Q: What does DFT (PBEsol) give for GeSi3O8(001) surface (No. 71) (slab thickness = 9.1 Å)?
A: The mean nearest-neighbor separation is 1.754 Å, the film thickness t from the outermost nuclear positions is 8.394 Å and the minimum interatomic distance is 1.689 Å.

Task: estimate the DFT (PBEsol) result for intermetallic NaYBi (No. 139).
Answer: cell length a 4.776 Å, c-axis lattice parameter 16.64 Å, density ρ 5.617 g/cc, mean nearest-neighbor separation 3.203 Å and minimum interatomic distance 3.199 Å

Q: What does DFT (PBEsol) give for a Ti_Ga× center in Ti2GaC MAX phase (relative to the pure elements, supercell of 32 atoms)?
A: The defect formation energy is 1.57 eV.

Q: What does r2SCAN meta-GGA give for the (110) surface of Ti2ZrCN2 (I4mm) (6.6 Å film)?
A: The surface energy σ is 1.51 J/m^2.

Q: What does DFT (PBEsol) give for the (11-20) surface of SnGe (R-3m) (8.8 Å film, hydrogen-capped)?
A: The E_vac − E_CBM is 4.09 eV.

Task: estimate the DFT (PBE) result for a (11-20) slab of indium gallium aluminum arsenide (InGaAl3As5) (No. 160) (slab thickness = 4.1 Å).
Answer: surface energy σ 0.47 J/m^2

Task: estimate the DFT-LDA result for Si3C(11-20) surface (No. 160) (slab thickness = 4.9 Å).
Answer: density of states within about 0.2 eV of the Fermi energy 0.352 states/eV per atom

Task: estimate the DFT (PBE) result for β-silver(I) telluride.
Answer: minimum interatomic distance 2.868 Å

Q: What does r2SCAN+rVV10 give for Zn2AsBr (R3m)?
A: The enthalpy of formation is -0.49 eV per atom.

Task: estimate the LAK result for Pb4Hf2TiSnO12 (No. 107).
Answer: enthalpy of formation -2.59 eV per atom

Task: estimate the DFT-LDA result for a sheet of NiTe (R-3m) (1 layer).
Answer: vacuum work function 4.78 eV

Task: estimate the PBE+D3(BJ) result for a sheet of InGaSSe (P63mc) (1 layer).
Answer: E_vac − E_CBM 4.50 eV

Task: estimate the PBE+D3(BJ) result for Br substituting for Se (next to 2 Hf and 1 Zr) in HfZrS2Se2 (Pm) (1 in 8).
Answer: ΔE_sub -0.42 eV

Task: estimate the DFT (PBE) result for an Al_Ga× center (site 3 of 3) in indium gallium aluminum nitride (In2Ga3AlN6) (No. 6) (24-atom supercell).
Answer: mean outward NN displacement Δr around the defect -0.053 Å and displacement d_max of the most displaced host atom 0.058 Å

Q: What does DFT-LDA give for a two-dimensional (2D) nanosheet of arsenic(III) selenide (No. 166) (thickness of 3 layers)?
A: The cleavage energy Ecl is 0.32 J/m^2.

Task: estimate the HSE06@PBE result for the (110) surface of zinc-blende GaN (F-43m) (6.4 Å film).
Answer: theoretical direct band gap 2.908 eV
When bulk GaN (zincblende, F-43m) is measured, the band gap is 3.23 eV (298 K).